Computed values

## HfB2 [P6/mmm], at the lattice parameters of AlB2
PBEsol results
wavenumber of the lowest-lying optical phonon at the Brillouin zone centre (negative if imaginary): 546.2 cm^-1